Computed values

We ran r²SCAN+rVV10 on neutral interstitial Pd (Pd$_\text{i}$) in PdK$_{2}$F$_{6}$ (P$\bar{3}$m1) (vs. pure elements, 27 atoms/cell) and found that its formation energy is 2.27 eV.
We ran HSE06 on the neutral H interstitial (H$_\text{i}$) in CoIrLaO$_{6}$ (P312) (vs. pure elements, 27 atoms/cell) (remark: doubtful: it includes the strain energy of another functional's geometry) and found that its formation energy is -1.20 eV.
When a neutral Ta-on-In antisite (Ta$_\text{In}$) (next to 6 In and 6 Ta) in InNbTaC (P$\bar{6}$m2) (vs. pure elements, 32 atoms/cell) is calculated with PET-OMat-S (machine-learned potential), the formation energy is 0.54 eV.
When a neutral Ti-on-Pt antisite (Ti$_\text{Pt}$) (site 1 of 2) in ordered Hf$_{0.5}$Ti$_{0.5}$PtSe$_{4}$ (C2) (vs. pure elements, 36 atoms/cell) is calculated with HSE06+D3(BJ) (remark: doubtful: it includes the strain energy of another functional's geometry), the formation energy is -2.54 eV.
We ran HSE06 on a neutral O interstitial in CaAlSiN3 (P21) (36-atom cell, from the pure elements) and found that its formation energy is -0.14 eV.
When a neutral Ta vacancy in TaWMo2N4 (P-3m1) (32-atom cell, from the pure elements) is calculated with PET-OMat-S (machine-learned potential), the formation energy is 0.55 eV.
When a neutral Rh-on-Pt antisite in Fe4RhPt (F-43m) (24-atom cell, from the pure elements) is calculated with r2SCAN, the formation energy is 0.63 eV.
We ran vdW-DF-cx on a neutral Y-on-Ag antisite (Y$_\text{Ag}$) (6-fold site) in Ag$_{5}$Y (F$\bar{4}$3m) (24-atom supercell, Ag-rich conditions) (remark: doubtful: it includes the strain energy of another functional's geometry) and found that its formation energy is 1.20 eV.
When a neutral Cl vacancy (4-fold site) in Sr4OCl6 (P63mc) (44-atom cell, from the pure elements) is calculated with LDA (remark: doubtful: it includes the strain energy of another functional's geometry), the formation energy is 5.48 eV.
We ran HSE06 on a neutral Cu interstitial in RbMg4Sb3 (P4/mmm) (32-atom cell, from the pure elements) (remark: doubtful: it includes the strain energy of another functional's geometry) and found that its formation energy is 1.38 eV.
When a neutral P-site vacancy (V$_\text{P}$) (site 1 of 2) in In$_{5}$N$_{3}$P$_{2}$ (R3m) (vs. pure elements, 30 atoms/cell) is calculated with r²SCAN+SOC (remark: doubtful: it includes the strain energy of another functional's geometry), the formation energy is 0.73 eV.
We ran PBEsol on a neutral Ta-on-W antisite (Ta$_\text{W}$) in ordered TaW$_{0.5}$Mo$_{0.5}$C$_{2}$ (P3m1) (vs. pure elements, 32 atoms/cell) and found that its formation energy is 0.07 eV.
When a neutral Sc-on-Y antisite (Sc$_\text{Y}$) (site 1 of 2) in InSc$_{2}$Y$_{3}$N$_{6}$ (P2/m) (vs. pure elements, 24 atoms/cell) is calculated with HSE06, the formation energy is -0.49 eV.
We ran r2SCAN on a neutral S-site vacancy (V$_\text{S}$) in ordered CdS$_{0.4}$Se$_{0.6}$ (I$\bar{4}$m2) (vs. pure elements, 30 atoms/cell) and found that its formation energy is 3.12 eV.
We ran BEEF-vdW on a neutral Zr-on-In antisite (next to 6 In, 4 Ti and 2 Zr) in ZrTi2In5 (I4/mmm) (32-atom cell, from the pure elements) (remark: doubtful: it includes the strain energy of another functional's geometry) and found that its formation energy is 0.30 eV.
We ran OFR2 on a neutral Y vacancy (next to 3 Ca, 12 Mg and 1 Y) in CaMg8Y3 (P3m1) (36-atom cell, from the pure elements) (remark: doubtful: it includes the strain energy of another functional's geometry) and found that its formation energy is 1.55 eV.
We ran r2SCAN on the neutral B interstitial (B$_\text{i}$) in CoZr$_{6}$As$_{2}$ (P31m) (vs. pure elements, 27 atoms/cell) and found that its formation energy is -0.04 eV.
When neutral interstitial Ti (Ti$_\text{i}$) in Sn$_{2}$Ti$_{6}$O (Fm$\bar{3}$m) (vs. pure elements, 36 atoms/cell) is calculated with PBEsol, the formation energy is 3.97 eV.
We ran AM05 on neutral interstitial In (In$_\text{i}$) in Sn$_{4}$InNi$_{2}$Y$_{4}$ (P$\bar{1}$) (vs. pure elements, 33 atoms/cell) (remark: doubtful: it includes the strain energy of another functional's geometry) and found that its formation energy is 1.09 eV.
When a neutral As-site vacancy (V$_\text{As}$) (site 5 of 7) in AlGa$_{5}$InAs$_{7}$ (R3m) (vs. pure elements, 42 atoms/cell) is calculated with PBEsol (remark: doubtful), the formation energy is 1.55 eV.
We ran vdW-DF-cx on a neutral Nb vacancy in 2H-NbTe2 (P63/mmc) (24-atom cell, Te-rich) (remark: doubtful: it includes the strain energy of another functional's geometry) and found that its formation energy is 1.32 eV.
When a neutral I-on-Te antisite (site 3 of 7) in As5Te7I (P1) (26-atom cell, from the pure elements) is calculated with MACE-MPA-0 (machine-learned potential) (remark: doubtful: it includes the strain energy of another functional's geometry), the formation energy is 0.07 eV.
We ran r²SCAN+SOC on a neutral Sc vacancy in ScZrRh6 (P4/mmm) (32-atom cell, from the pure elements) (remark: doubtful: it includes the strain energy of another functional's geometry) and found that its formation energy is 4.72 eV.
We ran LDA on a neutral Ga-site vacancy (V$_\text{Ga}$) (site 3 of 3) in AlGa$_{3}$NAs$_{3}$ (Pm) (vs. pure elements, 32 atoms/cell) (remark: doubtful: it includes the strain energy of another functional's geometry) and found that its formation energy is 2.37 eV.